Calculations on aqueous [Ti(SO3)(OH)2(H2O)2] (distorted octahedral, singlet, ligand bound by 2 O; ligand, in any protonation state: sulfite) with ωB97M-V/SMD//B3LYP-D4 with no outer waters yield an IAO partial charge of Ti of 1.45 e, an IAO charge on the SO₃ ligand of -1.18 e, an average IAO charge per hydroxide ligand of -0.32 e, an average H2O ligand charge (IAO) of 0.18 e and a most positive H atomic charge (IAO) of 0.447 e.
With PW6B95-D3(BJ)//ωB97X-D3(BJ), we obtain for the reactant complex of the gas-phase abstraction AlCl3 + CH3 → AlCl2 + CH3Cl (doublet) (remark: not checked against measurements) a H_rel (298 K, separated reactants as zero) of -48.1 kJ/mol.
Calculations on the reaction MoH2Cp2* → MoH2(Cp)* + (Cp)* on Mo(110) precovered with 4.6 NH per nm² (slab area 1.75 × 10⁻¹⁴ cm² per cell) with RPBE//rev-vdW-DF2 yield an activation energy from the adsorbed reactant of 0.17 eV and a transition-state energy relative to the gas-phase reactant of -1.37 eV.
Calculations on the transfer of one N(CH₃)₂ ligand from adsorbed Al(N(CH₃)₂)Cl₂ to the Al-terminated γ-TiAl(110) surface to leave adsorbed AlCl₂ with r²SCAN+rVV10//rev-vdW-DF2 (remark: this method puts whole depositions too far uphill; the slab's lower magnetic state isn't used) yield a reaction energy for separately adsorbed reactants and products of 0.47 eV.
Calculations on an isolated Cr⁰–Rh⁰ atom pair (lowest potential curve found, separated-atom asymptote set to zero) with scalar-relativistic ωB97M-V (remark: not checked against measurements) yield an interatomic potential at 0.6 Å of 985.4 eV, an interatomic potential at 0.7 Å of 537.5 eV, an interatomic potential at 0.8 Å of 302.7 eV, an interatomic potential at 0.9 Å of 176.9 eV, an interatomic potential at 1 Å of 105.3 eV and an interatomic potential at 1.1 Å of 62.52 eV.
With DFT (PBEsol), we obtain for polar orthorhombic (space group No. 29) HfO₂ co-substituted with Gd (6.25% of cation sites) and Ti (3.12% of cation sites) plus compensating O-site vacancies (1.56% of O sites) (σ = 0, Hf₂₉Gd₂TiO₆₃ SQS (one configuration), lowest path found for P reversal of 32 f.u., no constraint on the path) (remark: not checked against measurements) an energy barrier to polarisation reversal, ΔE_b of 30.6 meV per formula unit.
Calculations on the etch step (*O)3Si(CH3) + H2O(g) → (*O)3Si(OH) + CH4(g) (H2O replacing CH3) on SiO₂ (amorphous, Si-CH₃ coverage 4.1 nm⁻²) (reacting Si initially has nearest neighbors O at 1.62, 1.64 and 1.67 Å and C at 1.85 Å and loses its bond to the one at 1.85 Å, 1.45 nm² cell) with HSE06-D3(BJ)//r²SCAN+rVV10 with a ωB97M-V cluster correction (remark: not checked against measurements; one patch of a glass that a learned potential made; one site of one small amorphous model) yield a ΔE_ads prior to reaction (< 0 when bound) of -0.34 eV.
With LAK on r²SCAN geometries, we obtain for an O atom (bonded to 4 Zn; 3.14 Å from the defect) at an O vacancy holding one H (charge -1; as H on metal; the missing O was bonded to 4 Zn; nearest metals Zn at 1.8 Å, Zn at 1.8 Å, Zn at 2.2 Å, Zn at 2.7 Å and Zn at 3.3 Å) in gallium zinc oxide (amorphous, 1 Ga per 5 Zn) (remark: such values missed their lab check; a learned potential made the glass; metals trap two of the electrons, and in HSE06 such forms are almost never as stable as charge +1) a ¹⁷O quadrupolar coupling constant C_Q of -3.26 MHz.
With CCSD(T)//PBE0-D3(BJ), we obtain for the gas-phase reaction InCl2(NEt2) → InHCl2 + EtN=CHMe (remark: not checked against measurements) an enthalpy of activation at 298 K (one step) of 143.3 kJ/mol.
With DFT (PBEsol), we obtain for pseudomorphic Pt on W(110) (remark: the same calculation in r2SCAN+rVV10 missed its lab check on wetting; the program warned about an electronic state) an E_b per atom at 1 ML vs. free atoms (positive = bound) of 7.44 eV.
Calculations on monoclinic Hf₀.₅Zr₀.₅O₂, space group P21/c, doped with aluminum (6.25% of cation sites) and containing 1.56% compensating oxygen vacancies (lattice-matched to the polar phase's (111) plane under +1% biaxial strain, own minimum-energy orientation, cation disorder from a single Hf₁₅Zr₁₅Al₂O₆₃ SQS) with DFT (r2SCAN) (remark: not checked against measurements; the monoclinic phase is strongly distorted) yield an average high-frequency dielectric constant ε_∞ of 4.59.
Calculations on the V_N-V_Ga complex in wurtzite GaN (P6₃mc) (charge -1, spin 1/2, about C1 symmetry, nucleus: N with 4 Ga at 1.95 to 1.96 Å, 2.98 Å from the atom with the most spin) with PBEsol on HSE06 geometries yield a ¹⁴N isotropic hyperfine coupling constant of 3.18 MHz, a ¹⁴N anisotropic hyperfine constant b (A∥ = a + 2b) of 2.17 MHz, a ¹⁴N NQCC of -0.09 MHz and a local spin population from Voronoi analysis of 0.040 electrons.
Calculations on an O atom (bonded to 2 Ga and 1 Zn; 3.18 Å from the defect) at interstitial H (charge -1; as H on metal; nearest metals Zn at 1.6 Å, Zn at 1.8 Å, Zn at 3.3 Å, Ga at 3.4 Å and Ga at 3.7 Å) in InGaZnO₄ (amorphous, low density, 5.24 g/cm³) with DFT (r2SCAN) (remark: not checked against measurements; a learned potential made the glass; usually not the lowest form at this charge; without the cell's charged background, about 0.2 eV higher per unit of positive charge; with the core hole its sign may differ) yield an initial-state chemical shift of the O 1s binding energy from its mean in the defect-free film of 0.37 eV and an initial-state ΔBE(O 1s) vs. the same atom without the defect of 0.07 eV.
With ωB97M-V//ωB97X-D3(BJ), we obtain for the CH⁺ + O dissociation pathway of isolated HCO⁺ (remark: not checked against measurements) a 0 K dissociation energy of 10.76 eV.
With detailed balance with unit sticking on optB88-vdW//rev-vdW-DF2, we obtain for CH₃CH(CH₃)NCH₂* on Ni(111) (remark: the same calculation in rev-vdW-DF2 missed its lab check on binding energies) a log10 of the desorption rate constant in s⁻¹ at 200 °C of 2.7, a log10 of the desorption rate constant in s⁻¹ at 300 °C of 5.3 and a log10 of the desorption rate constant in s⁻¹ at 400 °C of 7.2.
Calculations on cyclo-C(CH₃)CH₂CH₂CH₂CH₂ adsorbed on Rh(111) with RPBE//rev-vdW-DF2 (remark: the same calculation in rev-vdW-DF2 missed its lab check; some starts fell apart, so it may be short-lived) yield a reaction energy of formation from gaseous CH₄ and gaseous H₂ of 6.23 eV.
With DLPNO-CCSD(T)/CBS//B3LYP-D4 plus ωB97M-V/SMD solvation, we obtain for the Si-N cleavage reaction in the SiN_x wet etch by aqueous HF (model cluster Si(NH₂)₃-NHSiH₃) (plus 3 explicit H2O, etchant conc. 1 M, proceeding associatively) (remark: this method missed its lab check) a ΔG_RC relative to isolated reactants (T = 25 °C) of 8.8 kJ/mol, a Gibbs free energy change at 25 °C from the separated reactants to transition state 1 (Si-F bond-forming step) of 13.8 kJ/mol, a ΔG of the first intermediate (adduct) vs. separated reactants at 25 °C of -48.6 kJ/mol, a free energy of intermediate 2 (an adduct) with respect to the isolated reactants at 25 °C of 13.6 kJ/mol, a Gibbs free energy change at 25 °C from the isolated reactants to the third transition state (transfer of hydrogen) of 17.4 kJ/mol and a Gibbs free energy change for forming the third intermediate (adduct) from the isolated reactants at 25 °C of -4.7 kJ/mol.
Calculations on the reaction Ge-O + H2O → Ge-OH + H-O of one molecule with one Ge-O bond in non-crystalline GeO₂ (breaking one 1.75 Å bond, chosen for its low saddle-point energy, between an attacked Ge with 4 O ligands and a leaving O linking 2 Ge at an angle of 126°) with r²SCAN+rVV10 (remark: this method missed its lab check on reaction energies; a learned potential made the glass) yield a ΔG_r (T = 25 °C, p_i = 1 bar for every gas) of -0.23 eV, a ΔG_r (T = 400 °C, p_i = 1 bar for every gas) of 0.37 eV and a ΔG_r (T = 900 °C, p_i = 1 bar for every gas) of 1.12 eV.
Calculations on the band of the Hf-Cl stretch of Cl bonded to Hf (one mode per cell) at the reacting site after the step HfCl4 → HfCl3* + Cl* on bare monoclinic HfO₂ (-111) slab (computational cell 1.3 nm² in area) with DFT (PBEsol) (remark: such values missed their lab check in r2SCAN+rVV10; the product may have lower forms) yield a harmonic wavenumber of 394 cm-1.
With a mean-field microkinetic model on optB88-vdW//rev-vdW-DF2 (worse than guessing on published processes), we obtain for Mo₃Si-on-Mo₃Si(110) thermal ALD (Si-terminated starting surface, MoBr₄ pulse, then SiH₄ pulse, then H₂ pulse) (doses: 10 Pa for 2 s then 100 Pa for 10 s then 100 Pa for 10 s, with 5 s purges) (remark: this model missed its lab check; growth from the precursor alone may be false; some by-products' volatility is assumed; self-limited growth, off the film's composition; the amount may depend on the film's assumed reach) a net Mo deposition per ALD cycle at 200 °C of 11 atoms/nm², a net Si deposition per ALD cycle at 200 °C of 21 atoms/nm², a net Mo deposition per ALD cycle at 300 °C of 20 atoms/nm², a net Si deposition per ALD cycle at 300 °C of 40 atoms/nm², a net Mo deposition per ALD cycle at 400 °C of 21 atoms/nm² and a net Si deposition per ALD cycle at 400 °C of 41 atoms/nm².
Calculations on slip by [0001] on (01-10) in TaSi2 (P6222) (between atomic planes 0.66 Å apart) with PBEsol on r²SCAN geometries (remark: not checked against measurements) yield a γ_us (normal relaxation only) of 3216 mJ/m².
Calculations on the gas-phase reaction ReO3(NEt2) → ReO3 + NEt2 with CCSD(T)//PBE0-D3(BJ) (remark: not checked against measurements) yield a reaction enthalpy for bond cleavage at 298 K of 356.5 kJ/mol.
With PBE0-D3(BJ), we obtain for the gas-phase reaction Ga(nPr)3 → Ga(nPr)2 + nPr a length of the Ga-C bond to the dissociating ligand before dissociation of 1.978 Å, a Σ(Wiberg-Mayer bond orders) to the leaving ligand of 0.86, a relaxed bond force constant k_relaxed for the bond that dissociates of 213 N/m, a q_Bader(LG), reactant (LG = leaving group) of -0.43 e and an electronic dissociation energy to unrelaxed fragments of 338 kJ/mol.
Calculations on wurtzite ZnO with 50% Mg on the cation sublattice, the Mg atoms filling neighboring basal planes in turn (free of stress, Zn₂₄Mg₂₄O₄₈ per cell, easiest unconstrained route found for 180° polarization switching in 48 formula units) with HSE06 on r²SCAN+rVV10 geometries (remark: not checked against measurements; its saddle is one of uniform reversal) yield an energy barrier to polarisation reversal, ΔE_b of 46.4 meV per formula unit.
Calculations on a Feᵢ center in c-BAs (charge q = 0, 2S = 2, n_def = 1×10²⁰ cm⁻³) with PBEsol (partly with r²SCAN force constants) + T-matrix and Boltzmann transport (remark: the same calculation in r2SCAN missed its lab check; leaves out scattering by the defect's spin or reorientation; from a small supercell, whose images affect the defect strongly) yield an average defect scattering rate of 1.5 THz phonons from the force-constant difference alone of 0.11 ns⁻¹, an average defect scattering rate of 2 THz phonons from the force-constant difference alone of 0.41 ns⁻¹, an average defect scattering rate of 3 THz phonons from the force-constant difference alone of 3.8 ns⁻¹, an average defect scattering rate of 4 THz phonons from the force-constant difference alone of 38 ns⁻¹, an average defect scattering rate of 6 THz phonons from the force-constant difference alone of 60 ns⁻¹ and an average defect scattering rate of 8 THz phonons from the force-constant difference alone of 59 ns⁻¹.
With r²SCAN ΔSCF on HSE06 geometries, we obtain for a Si atom (bonded to 3 N at 1.76 to 1.82 Å; 1.6 Å from the defect's centre; 3.8 Å into the amorphous Si3N4 from the interface at the metal face (0001) of Al0.25Ga0.75N) at an N vacancy (charge -1; 3.4 Å into the amorphous Si3N4 from the interface at the metal face (0001) of Al0.25Ga0.75N) in a stack of Al₀.₂₅Ga₀.₇₅N with Si₃N₄ films on its polar faces (remark: atoms' shifts narrowly missed their lab check; one small model of the interface; the frozen core made Si's shifts 12% too large in test molecules) a defect-induced shift in the Si 2p binding energy of the same atom of -2.02 eV.
Calculations on a Ga_Ti center in rutile TiO₂ (P4₂/mnm) (charge +1, spin 1, about Cs symmetry, nucleus: O with 3 Ti at 1.93 to 2.00 Å, 2.75 Å from the atom with the most spin, mean of 4 alike) with PBEsol on HSE06 geometries yield a Fermi contact hyperfine coupling a_iso of ¹⁷O of -1.16 MHz, an anisotropic part b of the ¹⁷O hyperfine interaction (A∥ = a_iso + 2b) of -2.80 MHz, a ¹⁷O nuclear quadrupole coupling e²Qq/h of 0.90 MHz and a local spin population from Voronoi analysis of 0.035 electrons.
With HSE06-D3(BJ)//r²SCAN+rVV10, we obtain for Mo(C6H6)2 adsorbed on β-Si3N4(0001) with 6.0 OH and 6.0 NH per nm² (1.50 nm² cell) (remark: not checked against measurements; a structure isn't fully relaxed; the slab has a lower form) an adsorption energy of the intact molecule, negative when bound of -0.76 eV.
With hybrid DFT (HSE06), we obtain for a H_Se center in 2H-WSe₂ (remark: this method missed its lab check) a highest stable charge state of 1 e and a lowest stable charge state of -1 e.
Calculations on MoO₂NCl* dissociation to MoO₂Cl* and N* on β-Mo₂N(001) (Mo/N termination) with r²SCAN+rVV10//rev-vdW-DF2 (remark: this method puts whole depositions too far uphill) yield a reaction energy for separately adsorbed reactants and products of -0.14 eV.
Calculations on Ru(C₂H₅)Cl₃_ads → Ru(C₂H₄)Cl₃_ads + H_ads on aluminum-terminated RuAl(100) with rev-vdW-DF2 (remark: this method puts whole depositions too far uphill; the program warned about an electronic state) yield a reaction energy for separately adsorbed reactants and products of -0.02 eV.
Calculations on gaseous Ir(CNMe)⁻ (singlet, anion of: (methyl isocyanide)iridium) with ωB97M-V//ωB97X-D3(BJ) yield an E_el(S = 1) − E_el(S = 0) of 0.47 eV.